Calculated properties

* Ta5Sb4 (space group I4/m, #87): r2SCAN+rVV10, from the optical spectrum plasma frequency ωp of the free electrons 2.92 eV
* Ti3VC4 (space group Cmmm, #65): r2SCAN, from the optical spectrum plasma frequency ωp of the free electrons 4.64 eV
* Hg4In5Te (space group R-3m, #166): r2SCAN+rVV10, from the optical spectrum plasma frequency ωp of the free electrons 6.46 eV
* Pd5Ge (space group C2/m, #12): r2SCAN+rVV10, from the optical spectrum plasma frequency ωp of the free electrons 3.65 eV